First-principles data

| Crystal | Space group | Case | Theory | Remark | Result |
|---|---|---|---|---|---|
| TaRh$_{2}$Al intermetallic | P4/mmm | uniaxial strain ε = -3% along [110] | HSE | - | electronic DOS in a window of about ±0.2 eV centered on the Fermi energy 0.362 states/eV per atom; mean Fermi velocity ⟨v$_{F}$⟩ 7.991 10⁵ m/s; strain energy E$_{s}$ 11.34 meV per atom; uniaxial stress (+ tensile, − compressive) -8.232 GPa |
| strontium platinum germanide Sr$_{2}$PtGe | R3m | - | MACE-MPA-0 (machine-learned potential) | without LO-TO splitting | highest Γ-point phonon frequency 163 cm⁻¹ |